TiCl₄/MgO(100), clean surface, molecularly adsorbed at 0.71 per nm² by r2SCAN+rVV10 (remark: not checked against measurements; a bond of the surface opens) => ΔE_ads (negative means binding) -2.31 eV
Si(OEt)4 adsorbed on Si(100)-(2×1), with one NH2 and one H on each dimer, and every NH2 on the same side of the row, molecularly adsorbed at 0.85 per nm² by HSE06-D3//r2SCAN+rVV10 (remark: not checked against measurements) => ΔE_ads (negative means binding) -0.82 eV
NH3 adsorbed on Ru(0001) precovered with 1.3 (Cp) per nm², 1.59 nm² cell by optB88-vdW//rev-vdW-DF2 (remark: the same calculation in rev-vdW-DF2 missed its lab check on clean surfaces) => binding energy to the surface (negative if bound) -1.01 eV
ZrCl4 adsorbed on fluorinated α-Al2O3(0001), with 15.3 bridging F per nm², coverage 0.73 per nm², intact by ωB97M-V//r2SCAN+rVV10 (remark: not checked against measurements) => ΔE_ads (negative means binding) -0.39 eV
(CH3)3SiCl adsorbed on the clean InP(110) surface, molecularly adsorbed at 0.68 per nm² by HSE06-D3//r2SCAN+rVV10 (remark: the same calculation in r2SCAN+rVV10 missed its lab check) => ΔE_ads (negative means binding) -0.83 eV
SiMe3Cl adsorbed on chlorinated monoclinic HfO2(-111), with 2.3 terminal Cl and 6.9 bridging Cl per nm², molecularly adsorbed at 0.76 per nm² by HSE06-D3//r2SCAN+rVV10 (remark: not checked against measurements) => ΔE_ads (negative means binding) -0.54 eV
SiH₃I adsorbed at the (011) face of IrSi with Si termination (axis convention b < a < c) by RPBE//rev-vdW-DF2 (remark: the same calculation in rev-vdW-DF2 missed its lab check; some starts fell apart, so it may be short-lived) => binding energy to the surface (negative if bound) 0.18 eV, formation energy (gas-phase references: SiH₄, HI, H₂) -0.44 eV
HCN adsorbed on Si-terminated C54-TiSi2(111) by optB88-vdW//rev-vdW-DF2 (remark: the same calculation in rev-vdW-DF2 missed its lab check) => binding energy to the surface (negative if bound) -1.68 eV, formation energy (gas-phase references: CH₄, NH₃, H₂) 1.42 eV
oxygen adatom on germanium (111) whose top-layer atoms each carry one chlorine atom, adsorbate surface density 0.80 × 10¹⁸ m⁻² by ωB97M-V//r2SCAN+rVV10 (remark: not checked against measurements; a bond of the surface opens) => ΔE_ads (negative means binding) -4.34 eV, E_ads (vs. ½ O₂) -1.66 eV
CH₃CCH on Al-terminated θ-CuAl₂(001) by r2SCAN+rVV10//rev-vdW-DF2 (remark: the same calculation in rev-vdW-DF2 missed its lab check) => binding energy to the surface (negative if bound) -2.45 eV, reaction energy of formation from gaseous CH₄ and gaseous H₂ 2.86 eV
PH₃ on Co/Si-terminated CoSi₂(110) by r2SCAN+rVV10//rev-vdW-DF2 (remark: the same calculation in rev-vdW-DF2 missed its lab check) => binding energy to the surface (negative if bound) -1.53 eV
Si3H8 adsorbed on Si-terminated TaSi2(10-12) precovered with 6.5 I per nm², 1.53 nm² cell by r2SCAN+rVV10//rev-vdW-DF2 (remark: the same calculation in rev-vdW-DF2 missed its lab check on clean surfaces; the surface itself rearranges; an adsorbed state may be short-lived; it may split as it lands; the search may have missed a lower arrangement of the layer) => binding energy to the surface (negative if bound) -0.51 eV